formula & symmetry & functional & result \\
\hline
orthorhombic Cu3PdY2 & Fmmm & r²SCAN & absorptive part of the interband relative permittivity at 3 eV 11; absorptive part of the interband relative permittivity at 5 eV 4.7 \\
rhombohedral Zn2Au4ScCa & R-3m & r²SCAN & absorptive part of the interband relative permittivity at 0.5 eV 119; absorptive part of the interband relative permittivity at 0.75 eV 49; absorptive part of the interband relative permittivity at 1 eV 28; absorptive part of the interband relative permittivity at 1.25 eV 18; absorptive part of the interband relative permittivity at 1.5 eV 12; absorptive part of the interband relative permittivity at 2 eV 9.5 \\
hexagonal ZnCu2RhBa4 & P-6m2 & r2SCAN+rVV10 & absorptive part of the interband relative permittivity at 3 eV 4.9; absorptive part of the interband relative permittivity at 5 eV 2.5 \\
orthorhombic ZnRh2YCa & Imm2 & r²SCAN & absorptive part of the interband relative permittivity at 3 eV 13; absorptive part of the interband relative permittivity at 5 eV 4.7 \\
orthorhombic Cd2Ca & Imma & r²SCAN & absorptive part of the interband relative permittivity at 0.5 eV 40; absorptive part of the interband relative permittivity at 0.75 eV 37; absorptive part of the interband relative permittivity at 1 eV 27; absorptive part of the interband relative permittivity at 1.25 eV 29; absorptive part of the interband relative permittivity at 1.5 eV 30; absorptive part of the interband relative permittivity at 2 eV 12 \\
rhombohedral ZnCo2C & R3m & r²SCAN & absorptive part of the interband relative permittivity at 0.5 eV 35; absorptive part of the interband relative permittivity at 0.75 eV 48; absorptive part of the interband relative permittivity at 1 eV 39; absorptive part of the interband relative permittivity at 1.25 eV 27; absorptive part of the interband relative permittivity at 1.5 eV 18; absorptive part of the interband relative permittivity at 2 eV 16 \\
rhombohedral Pd3Sr & R-3m & r²SCAN & absorptive part of the interband relative permittivity at 0.5 eV 47; absorptive part of the interband relative permittivity at 0.75 eV 34; absorptive part of the interband relative permittivity at 1 eV 41; absorptive part of the interband relative permittivity at 1.25 eV 32; absorptive part of the interband relative permittivity at 1.5 eV 25; absorptive part of the interband relative permittivity at 2 eV 19 \\
Dy2AlGe2 & P4/mbm & r²SCAN & absorptive part of the interband relative permittivity at 3 eV 23; absorptive part of the interband relative permittivity at 5 eV 8.3 \\
tetragonal Sc4CO2N & I4/mmm & r²SCAN & absorptive part of the interband relative permittivity at 0.5 eV 3.6; absorptive part of the interband relative permittivity at 0.75 eV 5.0; absorptive part of the interband relative permittivity at 1 eV 4.6; absorptive part of the interband relative permittivity at 1.25 eV 3.8; absorptive part of the interband relative permittivity at 1.5 eV 2.5; absorptive part of the interband relative permittivity at 2 eV 4.3 \\
tetragonal Al4GaBa2Ge3 & P-4m2 & r²SCAN & absorptive part of the interband relative permittivity at 3 eV 19; absorptive part of the interband relative permittivity at 5 eV 6.2 \\
monoclinic Pt3Mg5 & C2/m & r²SCAN & absorptive part of the interband relative permittivity at 0.5 eV 123; absorptive part of the interband relative permittivity at 0.75 eV 71; absorptive part of the interband relative permittivity at 1 eV 38; absorptive part of the interband relative permittivity at 1.25 eV 25; absorptive part of the interband relative permittivity at 1.5 eV 19; absorptive part of the interband relative permittivity at 2 eV 10 \\
B2 RhSm & - & r²SCAN & absorptive part of the interband relative permittivity at 3 eV 13; absorptive part of the interband relative permittivity at 5 eV 9.3 \\
orthorhombic SnPt2Ba & Pmmn & r²SCAN & absorptive part of the interband relative permittivity at 3 eV 7.5; absorptive part of the interband relative permittivity at 5 eV 5.9 \\
LaZn2Ga2 & P4/nmm & r²SCAN & absorptive part of the interband relative permittivity at 3 eV 18; absorptive part of the interband relative permittivity at 5 eV 7.8 \\
orthorhombic IrNiCo & Imm2 & r²SCAN & absorptive part of the interband relative permittivity at 0.5 eV 100; absorptive part of the interband relative permittivity at 0.75 eV 85; absorptive part of the interband relative permittivity at 1 eV 63; absorptive part of the interband relative permittivity at 1.25 eV 49; absorptive part of the interband relative permittivity at 1.5 eV 40; absorptive part of the interband relative permittivity at 2 eV 29 \\
SrPtAuSb2 & P21/m & r²SCAN & absorptive part of the interband relative permittivity at 3 eV 11; absorptive part of the interband relative permittivity at 5 eV 7.1 \\
orthorhombic PtMn3Ti4 & Pmmm & r²SCAN & absorptive part of the interband relative permittivity at 3 eV 24; absorptive part of the interband relative permittivity at 5 eV 10 \\
CaPd2Al2 & P4/nmm & r²SCAN & absorptive part of the interband relative permittivity at 0.5 eV 122; absorptive part of the interband relative permittivity at 0.75 eV 67; absorptive part of the interband relative permittivity at 1 eV 39; absorptive part of the interband relative permittivity at 1.25 eV 20; absorptive part of the interband relative permittivity at 1.5 eV 15; absorptive part of the interband relative permittivity at 2 eV 7.9 \\
trigonal ZnIrMgSi & P-3m1 & r²SCAN & absorptive part of the interband relative permittivity at 3 eV 12; absorptive part of the interband relative permittivity at 5 eV 11 \\
rhombohedral HfUN2 & R-3m & r²SCAN & absorptive part of the interband relative permittivity at 0.5 eV 43; absorptive part of the interband relative permittivity at 0.75 eV 54; absorptive part of the interband relative permittivity at 1 eV 33; absorptive part of the interband relative permittivity at 1.25 eV 24; absorptive part of the interband relative permittivity at 1.5 eV 17; absorptive part of the interband relative permittivity at 2 eV 9.6 \\
monoclinic AuY4Se2S & P2/m & r²SCAN & absorptive part of the interband relative permittivity at 3 eV 5.0; absorptive part of the interband relative permittivity at 5 eV 6.1 \\
hexagonal PdTi6As2 & P-62m & r²SCAN & absorptive part of the interband relative permittivity at 3 eV 16; absorptive part of the interband relative permittivity at 5 eV 7.9 \\
tetragonal Ga5ZnMg & P4/mmm & r²SCAN & absorptive part of the interband relative permittivity at 0.5 eV 102; absorptive part of the interband relative permittivity at 0.75 eV 80; absorptive part of the interband relative permittivity at 1 eV 63; absorptive part of the interband relative permittivity at 1.25 eV 44; absorptive part of the interband relative permittivity at 1.5 eV 35; absorptive part of the interband relative permittivity at 2 eV 29 \\
tetragonal Al2ZnAgMg & I4mm & r²SCAN & absorptive part of the interband relative permittivity at 0.5 eV 92; absorptive part of the interband relative permittivity at 0.75 eV 56; absorptive part of the interband relative permittivity at 1 eV 20; absorptive part of the interband relative permittivity at 1.25 eV 14; absorptive part of the interband relative permittivity at 1.5 eV 14; absorptive part of the interband relative permittivity at 2 eV 31 \\
Hf3Ni2PtZn3 & P-62m & r²SCAN & absorptive part of the interband relative permittivity at 3 eV 14; absorptive part of the interband relative permittivity at 5 eV 7.6 \\
tetragonal AlIr2NbLa & I-4m2 & r²SCAN & absorptive part of the interband relative permittivity at 0.5 eV 62; absorptive part of the interband relative permittivity at 0.75 eV 43; absorptive part of the interband relative permittivity at 1 eV 32; absorptive part of the interband relative permittivity at 1.25 eV 22; absorptive part of the interband relative permittivity at 1.5 eV 19; absorptive part of the interband relative permittivity at 2 eV 16 \\
orthorhombic AlZn2CaSi & Imm2 & r²SCAN & absorptive part of the interband relative permittivity at 3 eV 20; absorptive part of the interband relative permittivity at 5 eV 6.7 \\
monoclinic Sc2Y3S7 & Cm & r²SCAN & absorptive part of the interband relative permittivity at 3 eV 0.72; absorptive part of the interband relative permittivity at 5 eV 7.3 \\
tetragonal PdNb8Ge2Sb4 & I-42m & r²SCAN & absorptive part of the interband relative permittivity at 0.5 eV 52; absorptive part of the interband relative permittivity at 0.75 eV 31; absorptive part of the interband relative permittivity at 1 eV 29; absorptive part of the interband relative permittivity at 1.25 eV 29; absorptive part of the interband relative permittivity at 1.5 eV 29; absorptive part of the interband relative permittivity at 2 eV 22 \\
tetragonal MnCu3S4 & I-42m & r²SCAN & absorptive part of the interband relative permittivity at 3 eV 8.0; absorptive part of the interband relative permittivity at 5 eV 1.7 \\
Mg2Ir2Ge & Immm & r²SCAN & absorptive part of the interband relative permittivity at 3 eV 8.3; absorptive part of the interband relative permittivity at 5 eV 11 \\
tetragonal SnIr5Mg2Si2 & P4/mbm & r²SCAN & absorptive part of the interband relative permittivity at 0.5 eV 95; absorptive part of the interband relative permittivity at 0.75 eV 34; absorptive part of the interband relative permittivity at 1 eV 27; absorptive part of the interband relative permittivity at 1.25 eV 25; absorptive part of the interband relative permittivity at 1.5 eV 20; absorptive part of the interband relative permittivity at 2 eV 13 \\